Task: estimate the rev-vdW-DF2 on r2SCAN+rVV10 geometries result for 1T-PtSe₂ monolayer, free-standing, with one top-side Se point vacancy and one K atom (remark: the same calculation in r2SCAN+rVV10 missed its lab check).
Answer: binding energy (at its deepest site, against the free atom, positive if bound) 2.62 eV and energy relative to an adatom on the pristine sheet (at its deepest site) -0.84 eV

Task: estimate the HSE06+rVV10 on r2SCAN+rVV10 geometries result for single aluminum adatom on suspended monolayer TiS₂ (1T polytype) without defects (remark: the same calculation in r2SCAN+rVV10 missed its lab check).
Answer: binding energy (at its deepest site, against the free atom, positive if bound) 3.33 eV and energy relative to the free atom (at the transition state for passing through) -1.30 eV

Task: estimate the RPBE on r2SCAN+rVV10 geometries result for single V atom on freestanding 1T-HfSe₂ monolayer with two Se vacancies at nearest sites on opposite faces (remark: the same calculation in r2SCAN+rVV10 missed its lab check; the empty opening is metastable).
Answer: binding energy (at its deepest site, against the free atom, positive if bound) 3.37 eV and energy relative to an adatom on the pristine sheet (at its deepest site) -0.37 eV

Task: estimate the PBEsol on rescaled r2SCAN geometries result for the Ag_Cu-N_i pair in Cu (space group Fm-3m, no. 225) (108 atoms in the defect-free supercell) (remark: not checked against measurements).
Answer: binding energy (of the most stable configuration found, positive if they attract) 0.087 eV

Q: What does rev-vdW-DF2 on r2SCAN+rVV10 geometries give for one Zn atom on free-standing pristine monolayer 1T-PtSe2 (remark: the same calculation in r2SCAN+rVV10 missed its lab check; may not be converged)?
A: The binding energy (at its deepest site, against the free atom, positive if bound) is 0.40 eV and the energy relative to the free atom (at the transition state for passing through) is 1.73 eV.

Task: estimate the rev-vdW-DF2 on r2SCAN+rVV10 geometries result for one Nb atom on suspended single-layer 1H-MoSe₂ containing one Mo vacancy (remark: the same calculation in r2SCAN+rVV10 missed its lab check).
Answer: binding energy (at its deepest site, against the free atom, positive if bound) 13.53 eV and energy relative to an adatom on the pristine sheet (at its deepest site) -11.07 eV

Q: What does rev-vdW-DF2 on r2SCAN+rVV10 geometries give for one Rh atom on free-standing monolayer h-BN with a V_B + 3 O complex (single B vacancy, 3 rim atoms replaced by O) (remark: the same calculation in r2SCAN+rVV10 missed its lab check)?
A: The binding energy (at its deepest site, against the free atom, positive if bound) is 1.36 eV, the energy relative to the free atom (at the transition state for passing through) is 0.25 eV, the energy relative to an adatom on the pristine sheet (at its deepest site) is -0.03 eV and the energy relative to an adatom on the pristine sheet (at the transition state for passing through) is 1.58 eV.

Task: estimate the RPBE on r2SCAN+rVV10 geometries result for single Pd atom on freestanding graphene containing a C monovacancy at 4% biaxial tension (remark: the same calculation in r2SCAN+rVV10 missed its lab check).
Answer: binding energy (at its deepest site, against the free atom, positive if bound) 5.41 eV and energy relative to an adatom on the pristine sheet (at its deepest site) -4.52 eV

Q: What does rev-vdW-DF2 on r2SCAN+rVV10 geometries give for one W atom on free-standing pristine monolayer 1T-HfSe2 (remark: the same calculation in r2SCAN+rVV10 missed its lab check; may not be converged)?
A: The binding energy (at its deepest site, against the free atom, positive if bound) is 4.92 eV and the energy relative to the free atom (at the transition state for passing through) is -3.56 eV.

Q: What does RPBE on rescaled r2SCAN geometries give for the pair of off-center substitutional O atoms on Ir sites in Ir (space group Fm-3m, no. 225) (108-site supercell, 2.29 Å apart, on lattice sites 2.72 Å apart, sharing no host neighbours, one O beside 2 Ir, one O beside 3 Ir) (remark: the same calculation in r2SCAN missed its lab check on indium's pairs in Cu and Ag; may include binding to the vacancy beside O; the interaction reaches far, so further shells and periodic images may matter)?
A: The binding energy (positive if they attract) is 0.756 eV.

Q: What does r2SCAN+rVV10 give for one Sr atom on suspended single-layer 1H-MoS₂ containing one Mo vacancy (remark: this method missed its lab check)?
A: The binding energy (at its deepest site, against the free atom, positive if bound) is 5.44 eV, the energy relative to the free atom (at the transition state for passing through) is -4.30 eV, the energy relative to bulk Sr (at its deepest site) is -3.46 eV, the energy relative to bulk Sr (at the transition state for passing through) is -2.32 eV, the energy relative to an adatom on the pristine sheet (at its deepest site) is -3.71 eV and the energy relative to an adatom on the pristine sheet (at the transition state for passing through) is -2.58 eV.

Q: What does RPBE on rescaled r2SCAN geometries give for the Ru_Al-O_i pair in Al (space group Fm-3m, no. 225) (108-site cell, d_pair = 4.35 Å, 1 host neighbor in common, CN(O–Al) = 4) (remark: not checked against measurements; takes r2SCAN's k-mesh correction, which is too large for this functional; may not be converged with the k-mesh)?
A: The binding energy (positive if they attract) is 0.037 eV.

Task: estimate the rev-vdW-DF2 on r2SCAN+rVV10 geometries result for single Y atom on free-standing graphene with a six-atom vacancy (one ring removed) whose 6 edge atoms are substituted by N (remark: the same calculation in r2SCAN+rVV10 missed its lab check).
Answer: binding energy (at its deepest site, against the free atom, positive if bound) 8.66 eV and energy relative to an adatom on the pristine sheet (at its deepest site) -6.96 eV

Q: What does rev-vdW-DF2 on r2SCAN+rVV10 geometries give for one rhenium atom on a free-standing, defect-free hexagonal BN monolayer (remark: the same calculation in r2SCAN+rVV10 missed its lab check; a second code binds it more weakly)?
A: The binding energy (at its deepest site, against the free atom, positive if bound) is 0.19 eV and the energy relative to the free atom (at the transition state for passing through) is 4.12 eV.

Q: What does HSE06+rVV10 on r2SCAN+rVV10 geometries give for In (single atom) / free-standing pristine 1L GaSe (remark: the same calculation in r2SCAN+rVV10 missed its lab check)?
A: The binding energy (at its deepest site, against the free atom, positive if bound) is 0.83 eV and the energy relative to the free atom (at the transition state for passing through) is 1.02 eV.

Q: What does rev-vdW-DF2 on r2SCAN+rVV10 geometries give for one Ru atom on free-standing monolayer 1H-MoS2 with one Mo vacancy (remark: the same calculation in r2SCAN+rVV10 missed its lab check)?
A: The binding energy (at its deepest site, against the free atom, positive if bound) is 11.38 eV, the energy relative to the free atom (at the transition state for passing through) is -6.14 eV, the energy relative to an adatom on the pristine sheet (at its deepest site) is -8.19 eV and the energy relative to an adatom on the pristine sheet (at the transition state for passing through) is -2.94 eV.

Q: What does r2SCAN+rVV10 give for single Ti adatom on suspended graphene with a 555-777 divacancy (3 pentagons, 3 heptagons) (remark: this method missed its lab check)?
A: The binding energy (at its deepest site, against the free atom, positive if bound) is 3.65 eV, the energy relative to the free atom (at the transition state for passing through) is 0.17 eV, the energy relative to bulk Ti (at its deepest site) is 1.22 eV, the energy relative to bulk Ti (at the transition state for passing through) is 5.04 eV, the energy relative to an adatom on the pristine sheet (at its deepest site) is -2.16 eV and the energy relative to an adatom on the pristine sheet (at the transition state for passing through) is 1.67 eV.

Task: estimate the rev-vdW-DF2 result for one Na atom on free-standing monolayer 1H-NbS2 with one S vacancy in the upper face (remark: the same calculation in r2SCAN+rVV10 missed its lab check; a site away from the opening is lower).
Answer: binding energy (at its deepest site, against the free atom, positive if bound) 2.76 eV, energy relative to bulk Na (at its deepest site) -1.74 eV and energy relative to an adatom on the pristine sheet (at its deepest site) 0.43 eV

Q: What does RPBE on r2SCAN+rVV10 geometries give for single silver adatom on suspended monolayer TiS₂ (1T polytype) without defects (remark: the same calculation in r2SCAN+rVV10 missed its lab check)?
A: The binding energy (at its deepest site, against the free atom, positive if bound) is 1.30 eV and the energy relative to the free atom (at the transition state for passing through) is 1.51 eV.

Q: What does RPBE on r2SCAN+rVV10 geometries give for 1T-ZrS₂ monolayer, free-standing, with one top-side S point vacancy and one Cu atom (remark: the same calculation in r2SCAN+rVV10 missed its lab check)?
A: The binding energy (at its deepest site, against the free atom, positive if bound) is 2.35 eV, the energy relative to the free atom (at the transition state for passing through) is -0.80 eV, the energy relative to an adatom on the pristine sheet (at its deepest site) is -0.02 eV and the energy relative to an adatom on the pristine sheet (at the transition state for passing through) is 1.53 eV.

Q: What does rev-vdW-DF2 on r2SCAN+rVV10 geometries give for lone Pb adatom on a suspended 1H-MoS₂ sheet, one layer thick, with a 21.8° tilt boundary of pentagons and heptagons with S-S bonds (remark: the same calculation in r2SCAN+rVV10 missed its lab check)?
A: The binding energy (at its deepest site, against the free atom, positive if bound) is 2.42 eV, the energy relative to the free atom (at the transition state for passing through) is 0.48 eV, the energy relative to an adatom on the pristine sheet (at its deepest site) is -1.25 eV and the energy relative to an adatom on the pristine sheet (at the transition state for passing through) is 1.64 eV.

Task: estimate the RPBE on r2SCAN+rVV10 geometries result for 1T-HfSe₂ monolayer, free-standing, with one top-side Se point vacancy and one Cu atom (remark: the same calculation in r2SCAN+rVV10 missed its lab check).
Answer: binding energy (at its deepest site, against the free atom, positive if bound) 2.75 eV, energy relative to the free atom (at the transition state for passing through) -1.49 eV, energy relative to an adatom on the pristine sheet (at its deepest site) -0.76 eV and energy relative to an adatom on the pristine sheet (at the transition state for passing through) 0.49 eV

Task: estimate the HSE06+rVV10 on r2SCAN+rVV10 geometries result for single Co atom on free-standing graphene with a six-atom vacancy (one ring removed) whose 6 edge atoms are substituted by N (remark: the same calculation in r2SCAN+rVV10 missed its lab check).
Answer: binding energy (at its deepest site, against the free atom, positive if bound) 3.85 eV and energy relative to an adatom on the pristine sheet (at its deepest site) -3.58 eV

Task: estimate the PBEsol on rescaled r2SCAN geometries result for the Al-C pair (Al on Ru's site and interstitial C) in Ru (space group P63/mmc) (96-site supercell, 3.33 Å apart, sharing 3 host neighbours, C beside 6 Ru) (remark: not checked against measurements; the interaction reaches far, so further shells and periodic images may matter).
Answer: binding energy (positive if they attract) 0.170 eV

Task: estimate the HSE06+rVV10 on r2SCAN+rVV10 geometries result for one Ga atom on defect-free freestanding single-layer 1H-WS₂ (remark: the same calculation in r2SCAN+rVV10 missed its lab check).
Answer: binding energy (at its deepest site, against the free atom, positive if bound) 1.00 eV and energy relative to the free atom (at the transition state for passing through) 4.55 eV

Q: What does r2SCAN+rVV10 give for free-standing monolayer 1H-MoS₂ with three empty S columns encircling one ring and one adsorbed Au atom (remark: this method missed its lab check)?
A: The binding energy (at its deepest site, against the free atom, positive if bound) is 4.20 eV, the energy relative to the free atom (at the transition state for passing through) is -2.70 eV, the energy relative to bulk Au (at its deepest site) is -0.38 eV, the energy relative to bulk Au (at the transition state for passing through) is 1.12 eV, the energy relative to an adatom on the pristine sheet (at its deepest site) is -3.16 eV and the energy relative to an adatom on the pristine sheet (at the transition state for passing through) is -1.65 eV.

Q: What does r2SCAN+rVV10 give for lone sodium adatom on suspended monolayer 1H-WS₂ with one oxygen dopant replacing an S atom of the upper face (remark: this method missed its lab check)?
A: The binding energy (at its deepest site, against the free atom, positive if bound) is 1.42 eV, the energy relative to the free atom (at the transition state for passing through) is 7.01 eV, the energy relative to bulk Na (at its deepest site) is -0.29 eV, the energy relative to bulk Na (at the transition state for passing through) is 8.14 eV, the energy relative to an adatom on the pristine sheet (at its deepest site) is -0.38 eV and the energy relative to an adatom on the pristine sheet (at the transition state for passing through) is 8.05 eV.

Task: estimate the r2SCAN+rVV10 result for single Ru atom on suspended h-BN monolayer with a tetravacancy centred on one N whose 6 edge atoms are each terminated by one H (remark: this method missed its lab check; a lower state that displaces an atom of the sheet isn't counted).
Answer: binding energy (at its deepest site, against the free atom, positive if bound) 0.88 eV, energy relative to bulk Ru (at its deepest site) 5.79 eV and energy relative to an adatom on the pristine sheet (at its deepest site) 0.01 eV

Task: estimate the rev-vdW-DF2 on r2SCAN+rVV10 geometries result for one Al atom on free-standing monolayer 1H-MoS₂ with O substituting both S atoms of one column (remark: the same calculation in r2SCAN+rVV10 missed its lab check).
Answer: binding energy (at its deepest site, against the free atom, positive if bound) 2.19 eV, energy relative to the free atom (at the transition state for passing through) 1.73 eV, energy relative to an adatom on the pristine sheet (at its deepest site) -0.70 eV and energy relative to an adatom on the pristine sheet (at the transition state for passing through) 3.23 eV

Q: What does r2SCAN+rVV10 give for one Nb atom on free-standing monolayer GaS with one S vacancy in the upper face (remark: this method missed its lab check; the atom pulls one of the sheet's from its place)?
A: The binding energy (at its deepest site, against the free atom, positive if bound) is 5.31 eV, the energy relative to the free atom (at the transition state for passing through) is -2.20 eV, the energy relative to bulk Nb (at its deepest site) is 1.45 eV, the energy relative to bulk Nb (at the transition state for passing through) is 4.57 eV, the energy relative to an adatom on the pristine sheet (at its deepest site) is -3.95 eV and the energy relative to an adatom on the pristine sheet (at the transition state for passing through) is -0.84 eV.

Q: What does RPBE on r2SCAN+rVV10 geometries give for Fe on free-standing divacancy graphene (remark: the same calculation in r2SCAN+rVV10 missed its lab check)?
A: The binding energy (at its deepest site, against the free atom, positive if bound) is 4.67 eV and the energy relative to an adatom on the pristine sheet (at its deepest site) is -4.69 eV.

Task: estimate the r2SCAN+rVV10 result for Cr adatom on free-standing 1H-MoS₂ monolayer with a MoS_3 vacancy cut from the upper face, one Mo removed with three of its S neighbours (remark: this method missed its lab check).
Answer: binding energy (at its deepest site, against the free atom, positive if bound) 4.55 eV, energy relative to the free atom (at the transition state for passing through) -4.37 eV, energy relative to bulk Cr (at its deepest site) -0.80 eV, energy relative to bulk Cr (at the transition state for passing through) -0.62 eV, energy relative to an adatom on the pristine sheet (at its deepest site) -3.18 eV and energy relative to an adatom on the pristine sheet (at the transition state for passing through) -2.99 eV